First-principles data

We ran hybrid DFT (HSE06) on AlK3P2 in Ibam and found that its calculated direct band gap is 1.60 eV.